According to transition-state theory on rev-vdW-DF2//r2SCAN+rVV10, the reaction O-H* + MoO2Cl2 → O-MoO2Cl* + HCl at a full inhibitor layer of ethanol (bound by EtOH + OH* → C2H5O* + H2O; 3.4 per nm²) on amorphous SiO₂ surface with an OH density of 4.1 nm⁻² (1.45 nm² periodic slab, gas held at 10 Pa) (remark: not checked against measurements; one patch of a glass that a learned potential made; the slab has a lower form; with estimated vibrations) has a log10 of the rate constant of the reaction from the adsorbed state in s⁻¹ (400 °C) of 3.4.